Simulation summary

Crystal & Space group & Case & Theory & Result \\
\hline
carbon & Fd$\bar{3}$m & tensile axis [111], superimposed isotropic tension held at 2 GPa, remaining stresses relaxed, with the hydrostatically expanded crystal as the stress and strain reference & DFT (r2SCAN) & shortest interatomic distance d(C–C) at the highest stress for pairs that were neighbours before straining 1.54 angstrom; d$_{max}$(C–C) at peak stress over the neighbour pairs of the undeformed lattice 1.79 angstrom \\
Σ21 (4-21)[11-2] symmetric tilt grain boundary in rock-salt TiC & - & - & DFT (r2SCAN) & nearest-neighbor C-C distance (shortest) 1.38 angstrom; min. C-Ti interatomic distance, d$_{min}$ 1.96 angstrom; nearest-neighbor Ti-Ti distance (shortest) 2.69 angstrom \\